Simulation summary

formula  system  functional  remark  result
amorphous Al2O3 on amorphous InGaZnO4  O vacancy with added H (charge +3; 2.1 Å into the amorphous InGaZnO4 from the interface; nearest its centre are H at 0.0 Å, O at 1.0 Å and O at 2.2 Å) in a stack  PBEsol on HSE06 geometries  atoms' shifts narrowly missed their lab check; one small model of the interface; includes a wider rearrangement of the stack; an unsure alignment; atoms move off their sites; the passivant doesn't stay bonded at the defect  initial-state In 3d XPS shift produced by the defect at a single atomic site 2.9 Å from its center 0.81 eV; initial-state O 1s XPS shift produced by the defect at a single atomic site 3.0 Å from its center 0.05 eV; initial-state Ga 2p XPS shift produced by the defect at a single atomic site 3.1 Å from its center 0.49 eV; initial-state O 1s XPS shift produced by the defect at a single atomic site 3.1 Å from its center 0.63 eV; initial-state O 1s XPS shift produced by the defect at a single atomic site 3.3 Å from its center 0.88 eV; initial-state contribution to the defect-induced O 1s binding-energy shift ΔE_B of an individual atom 3.4 Å from the defect center (algebraically lower of 2 distinct shifts at that distance) 0.64 eV
cation-terminated In0.5Ga0.5As(001) capped with Al2O3  O vacancy (charge +2; 0.8 Å into the amorphous Al2O3 from the interface; nearest its centre are In at 2.5 Å, Al at 2.9 Å and O at 2.9 Å) in a stack  PBEsol on HSE06 geometries  atoms' shifts narrowly missed their lab check; one small model of the interface; the alloy is an ordered stand-in; atoms move off their sites  initial-state In 3d XPS shift produced by the defect at a single atomic site 2.5 Å from its center 0.98 eV; initial-state Al 2p XPS shift produced by the defect at a single atomic site 2.9 Å from its center 0.69 eV; initial-state contribution to the defect-induced O 1s binding-energy shift ΔE_B of an individual atom 2.9 Å from the defect center (algebraically lower of 2 distinct shifts at that distance) 0.52 eV; change in O 1s binding energy on introducing the defect (initial-state model, single atom, higher in value of 2 kinds of site 2.9 Å from the defect centre) 0.81 eV; initial-state Ga 2p XPS shift produced by the defect at a single atomic site 3.2 Å from its center 0.75 eV; initial-state O 1s XPS shift produced by the defect at a single atomic site 3.2 Å from its center 0.93 eV
a-Al2O3 on bixbyite-type In2O3(001)  O vacancy with added Cl (charge +1; 2.5 Å into the bixbyite In2O3 from the interface; nearest its centre are Cl at 0.0 Å, In at 2.4 Å and In at 2.5 Å) in a stack  PBEsol on HSE06 geometries  atoms' shifts narrowly missed their lab check; one small model of the interface; includes a wider rearrangement of the stack  initial-state In 3d XPS shift produced by the defect at a single atomic site 2.4 Å from its center 0.32 eV; mean initial-state In 3d core-electron binding energy shift (ΔCEBE) induced by the defect on 2 atoms lying 2.5 Å from its centre 0.54 eV; initial-state O 1s XPS shift produced by the defect at a single atomic site 2.7 Å from its center -0.04 eV; initial-state In 3d XPS shift produced by the defect at a single atomic site 2.8 Å from its center 0.19 eV; initial-state O 1s XPS shift produced by the defect at a single atomic site 2.8 Å from its center 0.32 eV; initial-state O 1s XPS shift produced by the defect at a single atomic site 2.9 Å from its center -0.39 eV
amorphous SiO2 on amorphous InGaZnO4  W on Ga's site with added H (charge +4; 6.8 Å into the amorphous InGaZnO4 from the interface; nearest its centre are O at 1.1 Å, H at 1.6 Å and W at 1.6 Å) in a stack  PBEsol on HSE06 geometries  atoms' shifts narrowly missed their lab check; one small model of the interface; includes a wider rearrangement of the stack; an unsure alignment  initial-state In 3d XPS shift produced by the defect at a single atomic site 2.7 Å from its center 0.84 eV; initial-state In 3d XPS shift produced by the defect at a single atomic site 2.9 Å from its center 0.96 eV; initial-state O 1s XPS shift produced by the defect at a single atomic site 2.9 Å from its center 0.72 eV; initial-state Zn 2p XPS shift produced by the defect at a single atomic site 3.2 Å from its center 0.66 eV; initial-state O 1s XPS shift produced by the defect at a single atomic site 3.3 Å from its center 1.90 eV; initial-state O 1s XPS shift produced by the defect at a single atomic site 3.4 Å from its center 0.96 eV